Calculated properties

[GGA-PBEsol] IrPt3Sb8 (space group R-3): elastic constant C44 = 64.70 GPa, Poisson's ratio (Hill average) = 0.318
[r²SCAN] ordered InP0.6Sb0.4 (space group C2): lattice constant a = 13.73 Å, lattice constant b = 6.163 Å, lattice constant c = 9.713 Å
[HSE] GeO2, thin film exposing the (001) face, about 10 Å thick, with Te for the outermost O: ionization energy = 6.07 eV
[HSE] BaPdAgZn(11-20) surface (space group R3m), 4.5 Å film: work function = 3.26 eV
[HSE] La2Ir3AgGa4 (space group P-4m2), neutral Ga vacancy (V_Ga) (site 3 of 3), 30-atom cell: density of states within about 0.4 eV of the Fermi level = 0.510 states/eV per atom
[r²SCAN] SrBi2HfSO5 (space group P1): mean distance from S to its nearest neighbour = 2.577 Å
[BLYP] Ba6Mg2In (space group Fmmm) (remark: doubtful: it includes the strain energy of another functional's geometry): formation energy = -0.18 eV/atom
[MS0] Hf4Co7Ge6 (space group Im-3m), La substituting for Hf, 1 in 8 (remark: doubtful: it includes the strain energy of another functional's geometry): substitution energy = 1.50 eV
[PET-OMat-S (machine-learned potential)] Tl2MnSiSe4 (space group I-42m) (remark: not the ground state): formation energy = -0.47 eV/atom
[r²SCAN] MgNb2Rh3(101) surface (space group P4/mmm), 11.2 Å film: mean distance to the nearest neighbour = 2.626 Å, distance between the film's outermost nuclei = 10.23 Å, shortest distance between two atoms = 2.461 Å
[r²SCAN] Ge6SSe3Te2 (space group P3m1), neutral S-on-Se antisite (site 2 of 3), 36-atom cell: mean outward shift of the defect site's first shell of neighbours = -0.038 Å, largest shift of a host atom = 0.079 Å
[r2SCAN+SOC] Ba2Cu4GeSb3 (space group C222), As on the Sb site (As_Sb) (4-fold site), 1 in 9 (remark: doubtful: it includes the strain energy of another functional's geometry): substitution energy = -0.11 eV